Simulation summary

isolated neutral Cl–La diatomic system, lowest electronic state found, relative to the separate atoms by scalar-relativistic LDA (remark: not checked against measurements) => pair interaction energy at an interatomic distance of 2 Å -3.595 eV, pair interaction energy at an interatomic distance of 2.2 Å -5.444 eV
an isolated pair of neutral Ge and Pb atoms, lowest electronic state found, relative to the separate atoms by scalar-relativistic Hartree-Fock (remark: not checked against measurements; lacks spin-orbit coupling, which matters here) => pair interaction energy at an interatomic distance of 1.1 Å 139.8 eV, pair interaction energy at an interatomic distance of 1.2 Å 89.02 eV, pair interaction energy at an interatomic distance of 1.3 Å 57.56 eV, pair interaction energy at an interatomic distance of 1.4 Å 37.65 eV, pair interaction energy at an interatomic distance of 1.5 Å 24.81 eV, pair interaction energy at an interatomic distance of 1.6 Å 16.41 eV
isolated neutral Pd–Ba diatomic system, lowest electronic state found, relative to the separate atoms by scalar-relativistic LDA (remark: not checked against measurements) => pair interaction energy at an interatomic distance of 0.35 Å 9309.0 eV, pair interaction energy at an interatomic distance of 0.4 Å 6468.2 eV, pair interaction energy at an interatomic distance of 0.45 Å 4671.1 eV, pair interaction energy at an interatomic distance of 0.5 Å 3449.1 eV, pair interaction energy at an interatomic distance of 0.6 Å 1931.8 eV, pair interaction energy at an interatomic distance of 0.7 Å 1117.7 eV
an isolated pair of neutral Sn and Re atoms, lowest electronic state found, relative to the separate atoms by scalar-relativistic PBE0 (remark: not checked against measurements; lacks spin-orbit coupling, which matters here) => pair interaction energy at an interatomic distance of 1.8 Å 8.093 eV, pair interaction energy at an interatomic distance of 2 Å 1.431 eV, pair interaction energy at an interatomic distance of 2.2 Å -1.315 eV, pair interaction energy at an interatomic distance of 2.4 Å -2.205 eV
an isolated pair of neutral Os and Au atoms, lowest electronic state found, relative to the separate atoms by scalar-relativistic Hartree-Fock (remark: not checked against measurements) => pair interaction energy at an interatomic distance of 0.45 Å 7878.3 eV, pair interaction energy at an interatomic distance of 0.5 Å 5487.8 eV, pair interaction energy at an interatomic distance of 0.6 Å 2811.6 eV, pair interaction energy at an interatomic distance of 0.7 Å 1557.2 eV, pair interaction energy at an interatomic distance of 0.8 Å 899.7 eV, pair interaction energy at an interatomic distance of 0.9 Å 535.3 eV
isolated neutral Tc–Pb diatomic system, lowest electronic state found, relative to the separate atoms by scalar-relativistic CCSD(T) (remark: not checked against measurements; lacks spin-orbit coupling, which matters here) => pair interaction energy at an interatomic distance of 2.4 Å -1.676 eV
an isolated pair of neutral Cl and Cu atoms, lowest electronic state found, relative to the separate atoms by scalar-relativistic r2SCAN (remark: not checked against measurements) => pair interaction energy at an interatomic distance of 0.2 Å 9317.9 eV, pair interaction energy at an interatomic distance of 0.25 Å 5810.6 eV, pair interaction energy at an interatomic distance of 0.3 Å 3758.1 eV, pair interaction energy at an interatomic distance of 0.35 Å 2516.8 eV, pair interaction energy at an interatomic distance of 0.4 Å 1754.5 eV, pair interaction energy at an interatomic distance of 0.45 Å 1271.3 eV
isolated neutral Rb–Xe diatomic system, lowest electronic state found, relative to the separate atoms by scalar-relativistic CCSD(T) (remark: not checked against measurements) => pair interaction energy at an interatomic distance of 0.4 Å 5450.6 eV, pair interaction energy at an interatomic distance of 0.45 Å 3884.1 eV, pair interaction energy at an interatomic distance of 0.5 Å 2874.1 eV, pair interaction energy at an interatomic distance of 0.6 Å 1683.2 eV, pair interaction energy at an interatomic distance of 0.7 Å 1013.3 eV, pair interaction energy at an interatomic distance of 0.8 Å 620.9 eV
an isolated pair of neutral Te and Au atoms, lowest electronic state found, relative to the separate atoms by scalar-relativistic PBE0 (remark: not checked against measurements) => pair interaction energy at an interatomic distance of 0.9 Å 534.9 eV, pair interaction energy at an interatomic distance of 1 Å 339.8 eV, pair interaction energy at an interatomic distance of 1.1 Å 217.0 eV, pair interaction energy at an interatomic distance of 1.2 Å 139.2 eV, pair interaction energy at an interatomic distance of 1.3 Å 89.03 eV, pair interaction energy at an interatomic distance of 1.4 Å 56.46 eV
isolated neutral Si–Fe diatomic system, lowest electronic state found, relative to the separate atoms by scalar-relativistic CCSD(T) (remark: not checked against measurements) => pair interaction energy at an interatomic distance of 0.5 Å 738.4 eV, pair interaction energy at an interatomic distance of 0.6 Å 428.6 eV, pair interaction energy at an interatomic distance of 0.7 Å 261.5 eV, pair interaction energy at an interatomic distance of 0.8 Å 156.6 eV, pair interaction energy at an interatomic distance of 0.9 Å 92.80 eV, pair interaction energy at an interatomic distance of 1 Å 55.78 eV
isolated neutral Ni–Rh diatomic system, lowest electronic state found, relative to the separate atoms by scalar-relativistic Hartree-Fock (remark: not checked against measurements) => pair interaction energy at an interatomic distance of 1.3 Å 32.81 eV, pair interaction energy at an interatomic distance of 1.4 Å 22.18 eV, pair interaction energy at an interatomic distance of 1.5 Å 14.92 eV, pair interaction energy at an interatomic distance of 1.6 Å 10.26 eV, pair interaction energy at an interatomic distance of 1.8 Å 4.783 eV, pair interaction energy at an interatomic distance of 2 Å 2.214 eV
an isolated pair of neutral Ru atoms, lowest electronic state found, relative to the separate atoms by scalar-relativistic ωB97M-V (remark: not checked against measurements) => pair interaction energy at an interatomic distance of 0.7 Å 929.0 eV, pair interaction energy at an interatomic distance of 0.8 Å 536.6 eV, pair interaction energy at an interatomic distance of 0.9 Å 311.2 eV, pair interaction energy at an interatomic distance of 1 Å 183.7 eV, pair interaction energy at an interatomic distance of 1.1 Å 108.8 eV, pair interaction energy at an interatomic distance of 1.2 Å 63.69 eV
an isolated pair of neutral Se and Sr atoms, lowest electronic state found, relative to the separate atoms by scalar-relativistic r2SCAN (remark: not checked against measurements) => pair interaction energy at an interatomic distance of 0.7 Å 639.5 eV, pair interaction energy at an interatomic distance of 0.8 Å 391.5 eV, pair interaction energy at an interatomic distance of 0.9 Å 253.2 eV, pair interaction energy at an interatomic distance of 1 Å 168.6 eV, pair interaction energy at an interatomic distance of 1.1 Å 113.3 eV, pair interaction energy at an interatomic distance of 1.2 Å 76.19 eV
an isolated pair of neutral Mg and P atoms, lowest electronic state found, relative to the separate atoms by scalar-relativistic r2SCAN (remark: not checked against measurements) => pair interaction energy at an interatomic distance of 0.125 Å 9278.3 eV, pair interaction energy at an interatomic distance of 0.15 Å 6839.3 eV, pair interaction energy at an interatomic distance of 0.2 Å 4026.2 eV, pair interaction energy at an interatomic distance of 0.25 Å 2533.3 eV, pair interaction energy at an interatomic distance of 0.3 Å 1686.9 eV, pair interaction energy at an interatomic distance of 0.35 Å 1184.2 eV
isolated neutral F–Sn diatomic system, lowest electronic state found, relative to the separate atoms by scalar-relativistic r2SCAN (remark: not checked against measurements) => pair interaction energy at an interatomic distance of 0.2 Å 8314.3 eV, pair interaction energy at an interatomic distance of 0.25 Å 5119.1 eV, pair interaction energy at an interatomic distance of 0.3 Å 3360.6 eV, pair interaction energy at an interatomic distance of 0.35 Å 2335.3 eV, pair interaction energy at an interatomic distance of 0.4 Å 1683.4 eV, pair interaction energy at an interatomic distance of 0.45 Å 1226.9 eV
isolated neutral Cl–W diatomic system, lowest electronic state found, relative to the separate atoms by scalar-relativistic Hartree-Fock (remark: not checked against measurements) => pair interaction energy at an interatomic distance of 0.7 Å 559.9 eV, pair interaction energy at an interatomic distance of 0.8 Å 344.8 eV, pair interaction energy at an interatomic distance of 0.9 Å 215.6 eV
isolated neutral Ne–Se diatomic system, lowest electronic state found, relative to the separate atoms by scalar-relativistic Hartree-Fock (remark: not checked against measurements) => pair interaction energy at an interatomic distance of 1.6 Å 5.361 eV, pair interaction energy at an interatomic distance of 1.8 Å 3.508 eV, pair interaction energy at an interatomic distance of 2 Å 1.968 eV, pair interaction energy at an interatomic distance of 2.2 Å 1.041 eV, pair interaction energy at an interatomic distance of 2.4 Å 0.543 eV, pair interaction energy at an interatomic distance of 2.6 Å 0.281 eV
isolated neutral Cr–Se diatomic system, lowest electronic state found, relative to the separate atoms by scalar-relativistic ωB97M-V (remark: not checked against measurements) => pair interaction energy at an interatomic distance of 0.25 Å 8640.9 eV, pair interaction energy at an interatomic distance of 0.3 Å 5639.0 eV, pair interaction energy at an interatomic distance of 0.35 Å 3900.0 eV, pair interaction energy at an interatomic distance of 0.4 Å 2660.9 eV, pair interaction energy at an interatomic distance of 0.45 Å 1851.1 eV, pair interaction energy at an interatomic distance of 0.5 Å 1328.5 eV
isolated neutral C–Cs diatomic system, lowest electronic state found, relative to the separate atoms by scalar-relativistic CCSD(T) (remark: not checked against measurements) => pair interaction energy at an interatomic distance of 0.45 Å 949.5 eV, pair interaction energy at an interatomic distance of 0.5 Å 709.9 eV, pair interaction energy at an interatomic distance of 0.6 Å 410.8 eV, pair interaction energy at an interatomic distance of 0.7 Å 252.0 eV, pair interaction energy at an interatomic distance of 0.8 Å 162.7 eV, pair interaction energy at an interatomic distance of 0.9 Å 107.8 eV
isolated neutral Al–Cd diatomic system, lowest electronic state found, relative to the separate atoms by scalar-relativistic r2SCAN (remark: not checked against measurements) => pair interaction energy at an interatomic distance of 1.8 Å 4.250 eV, pair interaction energy at an interatomic distance of 2 Å 1.687 eV, pair interaction energy at an interatomic distance of 2.2 Å 0.412 eV, pair interaction energy at an interatomic distance of 2.4 Å -0.179 eV, pair interaction energy at an interatomic distance of 2.6 Å -0.408 eV
isolated neutral B–Y diatomic system, lowest electronic state found, relative to the separate atoms by scalar-relativistic r2SCAN (remark: not checked against measurements) => pair interaction energy at an interatomic distance of 1.5 Å 2.385 eV, pair interaction energy at an interatomic distance of 1.6 Å 0.801 eV, pair interaction energy at an interatomic distance of 1.8 Å -0.976 eV, pair interaction energy at an interatomic distance of 2 Å -2.363 eV
isolated neutral Sb–Pb diatomic system, lowest electronic state found, relative to the separate atoms by scalar-relativistic r2SCAN (remark: not checked against measurements) => pair interaction energy at an interatomic distance of 0.9 Å 577.0 eV, pair interaction energy at an interatomic distance of 1 Å 366.4 eV, pair interaction energy at an interatomic distance of 1.1 Å 233.9 eV
an isolated pair of neutral Mn and Ga atoms, lowest electronic state found, relative to the separate atoms by scalar-relativistic ωB97M-V (remark: not checked against measurements) => pair interaction energy at an interatomic distance of 2 Å 1.296 eV, pair interaction energy at an interatomic distance of 2.2 Å 0.231 eV
an isolated pair of neutral Cs and Hf atoms, lowest electronic state found, relative to the separate atoms by scalar-relativistic MP2 (remark: not checked against measurements; lacks spin-orbit coupling, which matters here; less sure, as one determinant describes the pair poorly) => pair interaction energy at an interatomic distance of 2.2 Å 3.494 eV